Simulation summary

At the DD-RSH-CAM level, Ni incorporated on the B sublattice in cubic BN (remark: a charge may not be stable; this method missed its lab check) shows a lowest charge state that is stable of -2 e. According to r2SCAN+rVV10//rev-vdW-DF2, the reaction MoO2(CH3C(O)CHC(CH2)O)(acac)* → MoO2(acac)* + CH3C(O)CHC(CH2)O* on Mo(111) (acac: acetylacetonate) (remark: this method puts whole depositions too far uphill) has an energy of reaction with all species adsorbed separately of -0.51 eV. At the r2SCAN+rVV10 level, wurtzite Al0.75Sc0.25N with Zn on 18.8% of the cation sites and compensating vacancies on 6.25% of the N sites (stress-free, one quasi-random Al27Sc12Zn9N45 cell, single domain) (remark: not checked against measurements) shows an elastic stiffness C11 of 259 GPa, an elastic stiffness C12 of 129 GPa, an elastic stiffness C13 of 111 GPa, an elastic stiffness C33 of 184 GPa and an elastic stiffness C44 of 80 GPa. According to DFT-r2SCAN, a Ga atom (bonded to 4 O; 2.58 Å from the defect) at interstitial H (charge +1; as a hydroxyl; nearest metals Zn at 2.2 Å, Zn at 2.4 Å, Zn at 2.4 Å, Ga at 2.6 Å and Zn at 2.8 Å) in amorphous In-Ga-Zn oxide (In:Ga:Zn = 1:3:6) (remark: such values missed their lab check; a learned potential made the glass; includes a lasting rearrangement of the glass) has a ⁷¹Ga QCC (C_Q) of -15.8 MHz and a quadrupole asymmetry parameter η of 0.79. At the transition-state theory on optB88-vdW//r2SCAN+rVV10 level, the reaction SiMe(NMe2)3 → SiMe(NMe2)2* + NMe2* (SiMe(NMe2)3 = tris(dimethylamino)(methyl)silane) on a-Al2O3 with a surface OH coverage of 7.2 per nm² (at a gas pressure of 10 Pa, in a 1.11 nm² simulation cell) (remark: r2SCAN+rVV10 missed its lab check on sticking probabilities; a lower path may exist; one patch of a glass that a learned potential made; other bonds change too; the slab has a lower form; with estimated vibrations) shows a log10 of the net turnover frequency in s⁻¹ at 150 °C, neglecting competing reactions of -12.4, a log10 of the net turnover frequency in s⁻¹ at 250 °C, neglecting competing reactions of -11.1, a log10 of the net turnover frequency in s⁻¹ at 350 °C, neglecting competing reactions of -10.3 and a log10 of the net turnover frequency in s⁻¹ at 450 °C, neglecting competing reactions of -9.7. According to HSE06 on r2SCAN geometries, an O atom (bonded to 2 In and 1 Zn; 2.83 Å from the defect) at interstitial H (charge -1; as H on metal; nearest metals Ga at 1.6 Å, In at 2.9 Å, Zn at 2.9 Å, In at 3.1 Å and Zn at 3.1 Å) in reduced-density amorphous InGaZnO4 (ρ = 4.75 g cm⁻³) (remark: such values missed their lab check; a learned potential made the glass; the structure isn't a minimum in HSE06; usually not the lowest form at this charge; includes a lasting rearrangement of the glass) has a ¹⁷O quadrupole coupling constant (C_Q) of 5.38 MHz. At the r2SCAN ΔSCF on r2SCAN+rVV10 geometries level, a Cl atom (bonded to Cl; accepting an H bond from O) of intact adsorbed Cl2 on surface-hydroxylated m-HfO2(-111) (2.3 OH_t and 2.3 OH_br per nm²) (at a coverage of 0.76/nm²) (remark: its lab check passed, but had no case like this; less sure, as electrons probably drifted into a level that the hole pulls down) shows a Cl 2p3/2 core-level binding energy (CLBE, from the surface's pre-adsorption vacuum level, aligned to one measured peak) of 204.58 eV. According to scalar-relativistic PBE0, an isolated pair of neutral Ni and Sr atoms (lowest electronic state found, relative to the separate atoms) (remark: not checked against measurements) has an interaction energy at a separation of 2 Å of -0.338 eV.